Cr₃FeNiSiC (F4̄3m) / DFT-r2SCAN / formation energy: -0.15 eV/atom
Mo₃Cr (P4/nmm), (101) facet / DFT-r2SCAN / work function: 3.84 eV